With r2SCAN+rVV10, we obtain for one Cl2 molecule in glassy SiO2 (most favorable site in one cell, center to nearest glass atom 3.02 Å before insertion, shortest contact after insertion 2.52 Å for Cl–O, no thermal motion) (remark: a learned potential made the glass) a net Bader charge on the molecule of -0.02 e, a molecular bond length d of 1.982 Å, a largest atomic displacement u_max (glass atoms only) of 0.13 Å and a strain energy E_strain of the host glass of 0.09 eV.
Calculations on one CH4 molecule in p-OSG (SiCOH) with 2 CH3 per 3 Si (cell composition Si27C18O45H54) (at one cell's lowest site, centred 2.9 Å from the nearest atom of the undisturbed glass, closest contacts H to H 2.53 Å and H to H 2.57 Å, at rest) with r2SCAN+rVV10 (remark: the glass is a bond-switching model) yield a net Bader charge on the molecule of 0.00 e, a maximum intramolecular bond distance of 1.093 Å, a largest atomic displacement u_max (glass atoms only) of 0.12 Å and a strain energy E_strain of the host glass of 0.00 eV.
With r2SCAN+rVV10, we obtain for one NO molecule in Si32C16O48H32 model of organosilicate glass (SiCOH) in which one bridge in four is CH2 (at one cell's bottleneck, in a ring of 8 Si, 2 C and 6 O atoms, centred 1.35 Å from the nearest atom of the undisturbed glass, closest contact O to H 2.33 Å, at the transition state) (remark: the glass is a bond-switching model; the search can miss sites where the gas takes an electron or reacts) a net Bader charge on the molecule of -0.05 e, a spin moment on the molecule normalized to the free-molecule value of 0.97, a molecular bond length d of 1.170 Å, a largest atomic displacement u_max (glass atoms only) of 1.38 Å and a strain energy E_strain of the host glass of 0.33 eV.
Calculations on one HF molecule in 7 at.% F-doped silica glass (SiOF) modeled as Si36F8O68 (most favorable site in one cell, center to nearest glass atom 2.76 Å before insertion, shortest contact after insertion 1.72 Å for H–O, no thermal motion) with r2SCAN+rVV10 (remark: the glass is a bond-switching model) yield a net Bader charge on the molecule of -0.04 e, a molecular bond length d of 0.952 Å, a largest atomic displacement u_max (glass atoms only) of 0.28 Å and a strain energy E_strain of the host glass of 0.11 eV.